DFT results

crystal  space group  functional  magnetic moment [μB/atom]
orthorhombic CaCdSn  Pnma  r²SCAN+rVV10  0.00
tetragonal Gd2Bi4O9  P4_2/mcm  DFT (r2SCAN)  0.00